Simulation summary

crystal & symmetry & functional & net spin moment [Bohr magnetons per atom] \\
\hline
monoclinic V$_6$Mo$_3$Mn & No. 11 & r2SCAN & 0.00 \\
CoMoO6Sr2 & P21/c & r2SCAN+U & 0.00 \\
tetragonal Ba$_2$MnF$_6$ & No. 139 & r2SCAN+U & 0.00 \\
tetragonal CrNi$_6$Ag & No. 123 & r2SCAN & 0.29 \\
tetragonal Fr$_2$YbF$_4$ & No. 139 & r2SCAN & 0.02 \\
hexagonal CrNb$_4$S$_8$ & No. 194 & r2SCAN & 0.00 \\
triclinic CrV$_2$O$_6$ & No. 2 & r2SCAN+U & 0.00 \\
Rb2KThF8 & I-4m2 & r2SCAN & 0.08 \\
tetragonal Ti$_2$Fe$_2$CoRhGa$_2$ & No. 115 & r2SCAN & 0.00 \\
monoclinic Ca$_3$CeTi$_4$O$_{12}$ & No. 6 & r2SCAN+U & 0.00 \\
tetragonal Al$_2$Ir$_2$Ni$_2$MnTi & No. 115 & r2SCAN & 0.60 \\
Ag2CoTi2S6 & C2/m & r2SCAN & 0.00 \\
NaCl-type YbP & - & r2SCAN & 0.00 \\
tetragonal Mn(BH$_4$)$_2$ & No. 142 & r2SCAN & 0.00 \\
monoclinic Na$_3$ReBr$_2$Cl$_6$ & No. 12 & r2SCAN+rVV10 & 0.17 \\
trigonal Hf$_3$TiCr$_8$ & No. 156 & r2SCAN & 0.00 \\
trigonal ZrW$_3$Fe$_8$ & No. 156 & r2SCAN & 1.65 \\
triclinic C$_{12}$H$_{14}$N$_2$O$_{10}$U & No. 2 & r2SCAN+rVV10 & 0.00 \\
cubic AlCr$_5$S$_8$ & No. 216 & r2SCAN & 1.21 \\
monoclinic Rb$_3$Ce$_2$ThSe$_6$ & No. 12 & r2SCAN+rVV10 & 0.00 \\
orthorhombic La$_4$SnBiO & No. 63 & r2SCAN+rVV10 & 0.30 \\
monoclinic Sr$_8$Mn$_2$PtN$_8$ & No. 12 & r2SCAN & 0.00 \\
rhombohedral Ti$_3$Fe$_8$Sn & No. 160 & r2SCAN & 1.28 \\
orthorhombic Ti$_4$V$_3$Ni$_5$ & No. 38 & r2SCAN & 0.00 \\